Simulation summary

* P segregated to the Σ3 (112)[1-10] coherent twin STGB in body-centred cubic W, substituted for W, areal solute concentration 2.71 atoms/nm²: r²SCAN + Landauer transport (remark: this method missed its lab check on pure metals' clean boundaries; may not be converged) change in specific resistance relative to the clean grain boundary 0.429 fΩ m², AR 1.42 fΩ m², mean electron reflectance 54.4 %, areal Landauer conductance 0.3818 ×10¹⁵ S/m²
* P at the Σ9 symmetric tilt GB in fcc Ir with boundary plane (114) and tilt axis [1-10], substituted for Ir, areal solute concentration 3.19 atoms/nm²: PBEsol + Landauer transport (remark: the same calculation in r2SCAN missed its lab check on pure metals' clean boundaries; a lower structure may exist; may not be converged) change in specific resistance relative to the clean grain boundary 0.173 fΩ m², AR 0.716 fΩ m², mean electron reflectance 59.7 %, areal Landauer conductance 0.8333 ×10¹⁵ S/m²
* Ti at the Σ19 (331)[1-10] symmetric tilt grain boundary in fcc Cu, substituting for Cu, 3.59 solute atoms per nm²: LAK + Landauer transport (remark: the same calculation in r2SCAN missed its lab check on pure metals' clean boundaries; may not be converged) change in specific resistance relative to the clean grain boundary 0.283 fΩ m², AR 0.547 fΩ m², mean electron reflectance 38.7 %, areal Landauer conductance 0.7082 ×10¹⁵ S/m²